DFT results

According to RPBE ΔSCF on r2SCAN+rVV10 geometries, an N atom (in C2H6N; bonded to 2 C, and to 2 Mo of the surface) of reacted HfCp(NMe2)3 (split into C9H17HfN2 (on Mo and O) and C2H6N (on Mo)) on O(2×1)/Mo(110) with threefold-hollow adsorption at θ_O = 0.5 (adsorbate coverage of 0.89 per nm²) (remark: not checked against measurements; other products may be lower) has a core-level N 1s binding-energy shift (relative to N bonded to 2 C and Hf in gaseous HfCp(NMe2)3, a mean over 3 such atoms, after adding the adsorbate-free surface's work function) of 0.48 eV.
At the LAK on r2SCAN geometries level, a Ga atom (bonded to 5 O at 1.87 to 2.08 Å) in amorphous In-Ga mixed oxide with a molar In-to-Ga ratio of 1:5 (non-defective cell, melt-quench realization 5) (remark: such values missed their lab check; a learned potential made the glass; the sign means little, as η is near 1) shows a quadrupole coupling C_Q of ⁷¹Ga of 5.3 MHz.